DFT results

RuCp2 adsorbed on α-cristobalite SiO2(101) with 4.9 F per nm², coverage 0.61 per nm², intact
functional: ωB97M-V//r²SCAN+rVV10
remark: not checked against measurements
electronic adsorption energy ΔE_ads, exothermic negative: -0.50 eV

Mo(110)-(2×1)-O (θ = 1/2, 3-fold hollow sites), C atom (in C2H5Zn; bonded to 3 H and C) of reacted ZnEt2 (split into C2H5Zn (on Mo) and C2H5 (on Mo)), adsorbed at a surface density of 0.89 × 10¹⁴ per cm²
functional: PBEsol ΔSCF on r²SCAN+rVV10 geometries
remark: not checked against measurements; other products may be lower
binding-energy shift of the C 1s XPS peak, vacuum-referenced by adding the adsorbate-free surface's work function, relative to C attached to 3 H and one C in gas-phase ZnEt2: -1.00 eV

the transition state of the gas-phase silylation ZnCl2 + SiH2Cl2 → Zn(SiHCl2)Cl + HCl, singlet path
functional: ωB97X-D3(BJ)
distance between the H and Cl atoms of the bond being made: 1.58 Å
Mayer bond order of the developing hydrogen–chlorine bond: 0.40

Al (space group Fm-3m), in compression along [110], other stresses relaxed
functional: r2SCAN
transverse strain ε_⊥ orthogonal to [001] and the load under an applied compressive strain of 12%: 3.1 %

BN (space group F-43m), H on N's site, charge +2
functional: r2SCAN
distance between H and its nearest B neighbour: 1.45 Å
radial force constant of the shortest H–B pair: -1.5 eV/Å²
hydrogen–boron separation for the 2nd through 4th closest neighboring boron atoms: 1.91 Å
radial force constant k_r between H and each of the 2nd to 4th closest neighbouring B atoms: -3.1 eV/Å²

[Ti(NH2O)(OH)3(H2O)] in aqueous solution, roughly octahedral, singlet, ligand bound by 1 O on N and 1 amine N; ligand, in any protonation state: hydroxylamine
functional: B3LYP-D4/C-PCM with no outer waters
O–H bond length of the H with the most positive partial charge: 0.970 Å
zero-point energy: 243.9 kJ/mol
co-ordination number of the titanium centre: 6

Ni_Al in Al3Ta(110) (Al termination, depth 1.1 Å)
functional: rev-vdW-DF2
height of Ni relative to the top atomic plane of the clean surface: -1.09 Å
off-site relaxation distance of nickel: 0.04 Å
Ni–Al NN distance: 2.60 Å
Ni–Ta NN distance: 2.80 Å
Bader charge of the nickel atom: -0.94 e
largest shift in a host atom's position: 0.17 Å

the gas-phase dissociative ionization e⁻ + NSi2H6 → SiH3N + SiH3⁺ + 2 e⁻, parent molecule: disilylaminyl radical
functional: PBE0-D3(BJ)//ωB97X-D3(BJ)
remark: not checked against measurements
thermochemical threshold at 0 K: 12.16 eV